Crystal; System; Method; Remark; ΔHr at 298 K [eV]
Mo(CH2CHCHCH2)3 + 3/2 NH3 → Mo + 21/4 C2H4 + 3/2 HCN (solid Mo, all other species gaseous); -; ωB97M-V with measured sublimation enthalpies; this method missed its lab check; 1.51
reaction Rh(hfac)(CO)2(g) + 11/2 H2(g) → Rh(s) + CF3CHO(g) + 3 CO(g) + 2 CH4(g) + 3 HF(g); hfac: hexafluoroacetylacetonate; ωB97M(2) with measured sublimation enthalpies; the same calculation in ωB97M-V missed its lab check; -1.96
reaction Ru(CH3)Cp(CO)2(g) + 6 HCOOH(g) → Ru(s) + 14 CO(g) + 10 H2(g); -; ωB97M-V with measured sublimation enthalpies; this method missed its lab check; 9.75
reaction IrCp(CO)2(g) + 5 NH3(g) → Ir(s) + 5 HCN(g) + 2 CO(g) + 15/2 H2(g); -; ωB97M-V with measured sublimation enthalpies; this method missed its lab check; 9.22